DFT results

- Sc4SbS4 (I4/m): HSE06 hybrid DFT density of electronic states g(E) within roughly 0.2 eV on either side of the Fermi level 0.246 states/eV per atom